Calculated properties

Formula & Symmetry & Case & lab value & Method & Remark & Result \\
\hline
niobium chromium boride Nb$_2$CrB$_6$ & P6/mmm & NSP calculation & - & r²SCAN & - & bulk elastic modulus 298 GPa \\
RbFeCr2O8 & C2/m & - & - & r2SCAN+U & - & theoretical density 3.24 g/cm3; E$_{hull}$ (compound itself excluded from the hull) -30 meV atom⁻¹ \\
RbLuHfO4 & Pmma & - & - & HSEsol & - & heat of formation -3.23 eV atom⁻¹ \\
Mg$_2$PCl & I-42d & - & - & r2SCAN+rVV10 & - & volume per atom 24.6 Å³ per atom \\
Na$_2$Al$_2$O(BO$_3$)$_2$ & P312 & - & - & r²SCAN & - & net magnetization 0.00 μ_B/atom \\
vanadium manganese silicide VMnSi$_4$ & Cmmm & - & - & r²SCAN & - & heat of formation -0.32 eV atom⁻¹ \\
Na3CrF6 & P21/c & element: Cr & - & PET-OMat, harmonic (on a structure that the potential relaxed and DFT didn't) & - & frequency of the softest zone-centre optic mode with a machine-learning interatomic potential (negative when imaginary) 61 cm-1; highest Γ-point phonon frequency without LO-TO splitting (machine-learning potential) 537 cm-1; lowest cell-doubling zone-boundary phonon frequency (MLIP, imaginary modes shown as negative) 22 cm-1; imaginary soft-mode frequency from an ML potential (most negative value, 0 if none) 0 cm-1; phonon ω$_{max}$ (MLIP) 575 cm-1; average vibrational frequency calculated with a machine-learned force field 247 cm-1 \\
TlF & Fm-3m & - & TlF (Pbcm): density 8.2 g/cm³, cohesive energy 3.02 eV per atom (heats of formation) & r2SCAN+rVV10 & - & theoretical density 8.86 g/cm3; cohesion energy 3.44 eV atom⁻¹ \\
(PH$_2$Cl)(PCl$_3$)(POCl$_3$)·H$_2$O & P1 & - & - & r2SCAN+D4 & - & net magnetization 0.00 μ_B/atom \\
cesium gadolinium tin sulfide CsGdSnS$_4$ & P2$_1$ & - & - & r2SCAN+rVV10 & - & volume per atom 29.2 Å³ per atom \\
PdRb$_{2}$I$_{5}$ & P4/mmm, tetragonal & - & - & r2SCAN+rVV10 & - & heat of formation -0.95 eV atom⁻¹ \\
barium erbium copper sulfide BaErCuS$_3$ & Cmcm & - & - & r²SCAN & 4f moments left out & net magnetization 0.00 μ_B/atom \\
LiMoF4 & Cmmm & - & - & r²SCAN & - & net magnetization 0.50 μ_B/atom \\
barium titanium vanadium fluoride BaTiVF$_7$ & Cc & - & - & r²SCAN & - & maximum local moment m$_{max}$ 2.13 μ_B; net magnetization 0.00 T; energy by which FM order is favored over the best competing order -6.4 meV per magnetic atom \\
samarium manganese carbide SmMnC$_2$ & Amm2 & double counting: fixed, kelvin: 600 & - & PBEsol+DMFT at 600 K with a fixed double counting & 4f levels left out & share of the density of states projected onto magnetic ions at the poorer gap edge in dynamical mean-field theory (0 if there is no gap or a wide band sets it) 0.0 % \\
NbMo$_3$ intermetallic & Immm & - & - & r²SCAN & - & net magnetization 0.00 μ_B/atom \\
scandium titanium sulfide ScTi$_4$S$_5$ & P-6m2 & - & - & r²SCAN & the magnetic order is undecided & net magnetization 0.00 μ_B/atom \\
KGe$_2$N$_3$ & Cmc2$_1$ & - & - & r²SCAN & - & theoretical bandgap energy 2.29 eV \\
Mg2Zn3Ga & P63/mmc & - & - & r²SCAN & - & heat of formation -0.14 eV atom⁻¹ \\
Co$_3$Fe$_2$GeO$_8$ & R3m & - & - & r2SCAN+U & - & maximum local moment m$_{max}$ 3.92 μ_B; net magnetization 0.72 T; energy by which FM order is favored over the best competing order -129 meV per magnetic atom \\
sodium lithium aluminum fluoride NaLi$_2$AlF$_6$ & P4$_2$/n & - & - & DD-RSH-CAM & - & theoretical E$_g$^dir − E$_g$ (DD-RSH-CAM) 0.12 eV \\
KNiCl$_3$ (potassium nickel trichloride) & Imma & - & - & r2SCANh & - & heat of formation -1.64 eV atom⁻¹ \\
Ca$_2$TiSiO$_6$ & Fm-3m & - & - & r²SCAN & - & theoretical density 4.11 g/cm3; E$_{hull}$ (compound itself excluded from the hull) 82 meV atom⁻¹; cohesion energy 6.34 eV atom⁻¹ \\
hafnium palladium silicide HfPdSi & Pnma & - & - & GGA-PBE & - & net magnetization 0.00 μ_B/atom \\